Simulation summary

1. beryllium diphosphide (space group P21/c), under 2.5 GPa pressure: hybrid DFT (HSE06) longest Be–neighbour distance in the first coordination sphere 2.200 Å, volume change -2.656 %